First-principles data

* ThReB4 (space group No. 65), (001) biaxial strain, ε = +2%: TPSS density of states within about 0.4 eV of the Fermi level 0.284 states/eV per atom
* ReMoSe4 (space group No. 11): DFT-PBE density of states within about 0.4 eV of the Fermi level 0.328 states/eV per atom